Computed values

With WC, we obtain for the cesium potassium gold antimonide CsK2Au3Sb2 [R-3m] a formation energy per atom of -0.5 eV atom⁻¹.

Calculations on Sr4Sn3Si [Pmm2] with AM05 (remark: doubtful: it includes the strain energy of another functional's geometry) yield a formation energy per atom of -0.6 eV atom⁻¹.

With MACE-MPA-0 (machine-learned potential), we obtain for Ag2HgSnS2Se2 [P1] (P1 order with 50% unlike pairs) a formation energy per atom of -0.2 eV atom⁻¹.

Calculations on the titanium niobium tungsten selenide TiNb2WSe8 [Pmm2] with HSE06+D3(BJ) (remark: doubtful: it includes the strain energy of another functional's geometry) yield a formation energy per atom of -0.9 eV atom⁻¹.

With HSE06 hybrid DFT, we obtain for intermetallic MnRu2Al3 [P4/mmm] (remark: doubtful) a formation energy per atom of -0.7 eV atom⁻¹.

With rev-vdW-DF2, we obtain for intermetallic Hf3Pd2In3 [P-62m] (remark: doubtful: it includes the strain energy of another functional's geometry) a formation energy per atom of -0.5 eV atom⁻¹.

Calculations on FeZnTi2O6 [R3] with DFT (PBEsol) yield a formation energy per atom of -2.3 eV atom⁻¹.

With SevenNet-l3i5 (machine-learned potential), we obtain for MgPbS2 [Pmc21] a formation energy per atom of -0.9 eV atom⁻¹.

Calculations on the copper arsenide Cu3As [Pm-3n] with r2SCAN meta-GGA yield a formation energy per atom of 0.1 eV atom⁻¹. Experimentally, Cu3As (phase not stated) has a formation enthalpy of -0.0303 eV/atom (298 K).

Calculations on intermetallic Ni5AuCu4Bi2 [Cm] with DFT (PBEsol) yield a formation energy per atom of 0.1 eV atom⁻¹.

Calculations on Lu4Sn3GeO14 [R-3m] with LAK (remark: doubtful: it includes the strain energy of another functional's geometry) yield a formation energy per atom of -2.9 eV atom⁻¹.

Calculations on Mn4AgC2As [P-6m2] with HSE06 hybrid DFT (remark: doubtful) yield a formation energy per atom of 0.3 eV atom⁻¹.

With rev-vdW-DF2, we obtain for Zr3SSe5 [Cm] a formation energy per atom of -1.4 eV atom⁻¹.

Calculations on the zirconium titanium vanadium sulfide ZrTiVS6 [Cm] with r2SCAN meta-GGA (remark: doubtful: it includes the strain energy of another functional's geometry) yield a formation energy per atom of -1.4 eV atom⁻¹.

Calculations on the molybdenum selenide Mo2Se [P-3m1] with rev-vdW-DF2 yield a formation energy per atom of 0.2 eV atom⁻¹.

Calculations on intermetallic Ta5Mn4Ni [P4/mmm] with DFT-LDA yield a formation energy per atom of -0.2 eV atom⁻¹.